DFT results

H_i point defect near the interface of a-Al2O3 on a-SiO2, d = 0.3 Å from interface 2 into a-SiO2, bonding: 1 O (q = +1), 1 Al (q = -1), E_F = VBM of a-Al2O3, reference: molecular H2 / HISS (remark: one site in one model; a lower state of another sort isn't counted; the H stays a proton, with its electrons on the stack's own atoms; not checked against measurements) / E_f (q = 0): 2.43 eV
low-density a-InGaZnO4 model with ρ = 5.24 g·cm⁻³, O atom (bonded to 1 In, 1 Ga and 1 Zn; 3.19 Å from the defect) at an O vacancy holding one H (charge -1; as H on metal; the missing O was bonded to 1 Ga and 2 Zn; nearest metals Zn at 1.3 Å, Zn at 1.6 Å, Ga at 1.7 Å, In at 3.1 Å and Zn at 3.5 Å) / r²SCAN (remark: not checked against measurements; a learned potential made the glass; metals trap two of the electrons, and in HSE06 such forms are almost never as stable as charge +1; without the cell's charged background, about 0.2 eV higher per unit of positive charge; with the core hole its sign may differ) / initial-state contribution to the O 1s binding energy shift from the average over O atoms in the defect-free film: -0.03 eV / change in the atom's initial-state O 1s binding energy on introducing the defect: 0.03 eV
cuprite cuprous oxide, substitutional B on the Cu site / DD-RSH-CAM (remark: this charge state isn't settled) / distance between B and its nearest neighbor O in the +1 charge state: 1.39 Å / displacement of B from the lattice site in charge state +1: 0.65 Å / distance between B and its nearest neighbor O in the 0 charge state: 1.35 Å / displacement of B from the lattice site in charge state 0: 0.57 Å
Cl_Si in TiSi2(111) (C54 phase, Si termination, depth 0.6 Å), shortest axis a, longest axis c, chlorine relaxes out of the lattice site / rev-vdW-DF2 (remark: the clean surface is partly reconstructed) / z(Cl) − z(top atoms of clean surface): 0.13 Å / Cl displacement from the ideal lattice site: 1.21 Å / minimum Cl–Ti interatomic distance: 2.44 Å / AIM atomic charge q_Cl: -0.71 e / largest host-lattice atomic displacement u_max: 0.31 Å
APB with fault vector 1/2[1 -1 1] lying on (3 1 0) in RuAl of the CsCl type / RPBE (remark: not checked against measurements) / APB formation energy per unit area: 0.668 J/m^2
interstitial silicon just below the Al/Ni-terminated (110) surface of NiAl, areal silicon concentration 1.4 nm⁻², lowest-energy configuration with the atom 2.15–4.3 Å below the surface / rev-vdW-DF2 (remark: metastable, as a structure with a displaced host atom lies over 1 eV lower) / largest host-lattice atomic displacement u_max: 1.15 Å / host strain energy E_strain: 4.20 eV
bare W(110) slab, reaction [C3H8N]* + Hf(NMe2)4 → NMe2* + [C3H8N]Hf(NMe2)3* (Hf(NMe2)4 = tetrakis(dimethylamido)hafnium) at a full inhibitor layer of trimethylamine (bound by NMe3 → C3H8N* + ½ H2; 3.4 per nm²), 1.48 nm² surface unit cell / rev-vdW-DF2//r2SCAN+rVV10 (remark: not checked against measurements; a structure isn't fully relaxed; from a constrained structure, not a true saddle) / transition-state level, with the zero of energy at the separated reactants: 2.08 eV / activation barrier relative to the adsorbed state: 2.69 eV
non-crystalline In-Ga oxide of metal composition In:Ga = 2:1, O atom (bonded to 2 In and 1 Ga at 1.81 to 2.27 Å), pristine structure from quench run 2 / r2SCAN with semicore states (remark: such values missed their lab check; a learned potential made the glass) / ¹⁷O QCC (C_Q): 2.44 MHz
non-crystalline In–Ga–Zn oxide with [In]:[Ga]:[Zn] = 1:3:6, Zn atom (neighbours O at 1.94, 1.98 and 2.05 Å; nearest metal Ga at 2.55 Å; 1.72 Å from the defect) at an O vacancy (charge +1; the missing O was bonded to 1 Ga and 2 Zn; nearest metals Ga at 1.6 Å, Zn at 1.7 Å, Zn at 2.6 Å, Ga at 3.0 Å and Zn at 3.7 Å) / r²SCAN (remark: not checked against measurements; a learned potential made the glass; the isotropic part lacks core polarization; this form is never the stable one in HSE06) / A_iso(⁶⁷Zn): 302 MHz / ⁶⁷Zn hyperfine tensor eigenvalue closest to zero: 287 MHz / ⁶⁷Zn hyperfine principal value (intermediate in magnitude): 290 MHz / ⁶⁷Zn hyperfine principal value (largest in magnitude): 328 MHz
V_O with added F near the a-Al2O3/a-InGaZnO4 interface, z = 5.1 Å into amorphous Al2O3, with z = 0 at interface 2 / HSE06 (remark: one site in one model) / spin-only total magnetic moment of the supercell, charge state +1: 0.00 μ_B / d(F–Al), shortest bond of the F atom, q = +1: 1.747 Å / IAO charge on the fluorine atom (q = +1): -0.48 e
β-Si3N4 (P63/m), C on Si's site next to C on Si's site, charge -2, Cs symmetry, local vibrational mode: the 2nd highest of 3 found about its light atoms, in a phonon gap / r²SCAN (remark: its lab check passed, but had no case like this; further local modes may be missing) / Δω_harm (¹²C→¹³C at both defect C atoms): -7.8 1/cm
body-centered cubic elemental mercury, r2SCAN-relaxed structure / r2SCAN with spin–orbit coupling + Boltzmann transport with a constant mean free path (remark: the same calculation in r2SCAN missed its lab check; the lattice has imaginary phonons at 295 K in one or more functionals) / ordinary low-field Hall coefficient R_H at 295 K (negative for electrons): -7.31 ×10⁻¹⁰ m³/C